Calculated properties

Task: estimate the rev-vdW-DF2 result for the band of the Mo-F stretch of F bonded to Mo (one mode per cell) at the reacting site after the step MoF6 → MoF5* + F* on bare (0001)-oriented Ru (1.0 nm² surface cell) (remark: not checked against measurements; the product may have lower forms).
Answer: out-of-plane IR intensity per cell 48 km/mol

Task: estimate the GGA-PBEsol result for the band of the bend of OH bonded to Si (the higher in wavenumber of 2 such; 7 modes per cell) on α-quartz SiO2(0001) with 9.7 geminal silanols per nm² (1.4 nm² cell) (remark: not checked against measurements).
Answer: out-of-plane IR intensity per cell 4.1 km/mol

Q: What does r2SCAN+rVV10 give for the band of the antisymmetric O-H stretch of hydrogen-bonded OH2 bonded to Zn (4 modes per cell) on hydroxylated wz-ZnO(10-10) (surface densities in nm⁻²: terminal OH 3.0, bridging OH 3.0, H₂O 3.0) (1.3 nm² surface cell) (remark: not checked against measurements)?
A: The out-of-plane IR intensity per cell is 220 km/mol.

Task: estimate the r2SCAN+rVV10 result for the band of the rock of CH3 bonded to Si (the highest in wavenumber of 3 such; 3 modes per cell) at the reacting site after the step O-H* + SiMe3(NMe2) → O-SiMe3* + HNMe2 on Si(100)-(2×1), with one OH and one H on each dimer, and every OH on the same side of the row (1.2 nm² cell) (remark: not checked against measurements; this method's intensities are noisy on Si and Ge, and weak ones by twofold or more; the product may have lower forms).
Answer: out-of-plane IR intensity per cell 69 km/mol

Task: estimate the r2SCAN+rVV10 result for the band of the Hf-F stretch of F bonded to two Hf (mixed with the skeletal bend at Hf bonded to four F and three O; 2 modes per cell) on amorphous HfO₂ with a surface F coverage of 6.7 nm⁻² (1.2 nm² surface cell) (remark: not checked against measurements; one small patch, and a learned potential made the glass; less sure, as it couples to atoms that were held).
Answer: out-of-plane IR intensity per cell 54 km/mol

Q: What does GGA-PBEsol give for the band of the Al-O stretch of OH2 bonded to Al (mixed with the motion of the slab's own bonds; 2 modes per cell) on AlN(0001) with 0.75 ML OH and 0.25 ML H₂O on the top-layer Al atoms (1.0 nm² surface cell) (remark: not checked against measurements; the slab has an unscreened polarization field; rough, from few k-points)?
A: The I_IR per cell (in-plane, x + y) is 32 km/mol.

Q: What does GGA-PBEsol give for the band of the bend of NH bonded to two Si (the 2nd highest in wavenumber of 4 such; one mode per cell) at the reacting site after the step N-HfCl3* + NH3 → N-HfCl2(NH2)* + HCl (earlier: HfCl4 binds at N-H and loses Cl as HCl) on β-Si₃N₄(0001) (NH₂: 6.0 nm⁻², NH: 6.0 nm⁻²) (1.5 nm² surface cell) (remark: not checked against measurements; the product may have lower forms; rough, from few k-points)?
A: The I_IR per cell (in-plane, x + y) is 280 km/mol.

Q: What does GGA-PBEsol give for the band of the bend of SiH bonded to two Ge and Si (2 modes per cell) at the reacting site after the step Si-H* + Hf(NMe2)4 → Si-Hf(NMe2)3* + HNMe2 on dimerized 2×1 (100) surface of Si₀.₅Ge₀.₅ with one hydrogen atom chemisorbed on each dimer atom (1.2 nm² surface cell) (remark: not checked against measurements; one random arrangement of the alloy; the product may have lower forms)?
A: The out-of-plane IR intensity per cell is 0.0 km/mol.